Simulation summary

[HSE06 with spin-orbit coupling] orthorhombic bismuth metasilicate (No. 36): difference between the minimum direct gap and the fundamental gap (HSE06+SOC) = 0.06 eV